According to r²SCAN, FeCr$_2$Se$_4$(010) surface in C2/m (9.0 Å film) has a surface energy of 0.75 J/m2.

At the SG4 level, Ti$_4$WRu$_3$(110) surface in P4/mmm (10.8 Å film) (remark: doubtful: it includes the strain energy of another functional's geometry) shows a surface energy of 2.96 J/m2.

At the N12 level, the (100) surface of Pb2SnSSe2 in Imm2 (8.4 Å film) (remark: doubtful: it includes the strain energy of another functional's geometry) shows a surface energy of 0.15 J/m2.

At the PET-MAD-S 1.6 (machine-learned potential) level, W$_2$Mo$_5$(001) surface in I4/mmm (11.0 Å film) shows a surface energy of 3.49 J/m2.

At the PET-OMAD-S (machine-learned potential) level, BaAu$_2$BiSb(100) surface in P4/nmm (9.9 Å film) shows a surface energy of 0.49 J/m2.

According to r²SCAN, Mg$_3$WN$_3$(001) surface in Cmcm (4.4 Å film) has a surface energy of 1.05 J/m2.

At the vdW-DF-cx level, BaZnTiSe$_4$(100) surface in P4/nbm (16.3 Å film) (remark: doubtful: it includes the strain energy of another functional's geometry) shows a surface energy of 0.35 J/m2.

At the PBEsol level, BaB$_6$(110) surface in Pm$\bar{3}$m (6.0 Å film) shows a surface energy of 2.75 J/m2.